Computed values

| formula | system | functional | remark | result |
|---|---|---|---|---|
| Mo(100) + 2.5 N/nm² (adsorbed on the bare surface) | reaction 1/2 N2(g) → N(surface), surface unit cell of 0.79 nm² | rev-vdW-DF2//r2SCAN+rVV10 | r2SCAN+rVV10 missed its lab check; r2SCAN+rVV10's magnetism here may be an artefact | coverage-averaged reaction energy, 0 → this coverage -2.51 eV; average reaction energy from 1.3 per nm² to this coverage -2.61 eV |
| amorphous form of HfF4 | reaction HfCl* + F* + SiCl4(g) → HfCl2* + SiFCl3(g) at a top Hf atom (originally bonded to 6 F), surface unit cell of 1.39 nm² | rev-vdW-DF2//r2SCAN+rVV10 | not checked against measurements; one site of one small amorphous model | reaction energy for uptake of the ligand -0.22 eV |
| anatase TiO2:Hf (6 Hf_Ti per 8 f.u.) | one quasirandom arrangement, vanishing stress tensor, sp. gr. C2/m | HSE06 on r2SCAN+rVV10 geometries | not checked against measurements | calculated band-gap energy 4.53 eV |
| amorphous-phase In2O3 | In atom (bonded to 6 O; 3.16 Å from the defect) at interstitial H (charge -1; as a hydroxyl; nearest metals In at 2.6 Å, In at 2.7 Å, In at 2.7 Å, In at 3.2 Å and In at 3.2 Å) | LAK on r2SCAN geometries | such values missed their lab check, which had only other elements; a learned potential made the glass; it may ionize in a larger cell; metals trap two of the electrons, and in HSE06 such forms are almost never as stable as charge +1; includes a lasting rearrangement of the glass | QCC C_Q for In-115 -129 MHz |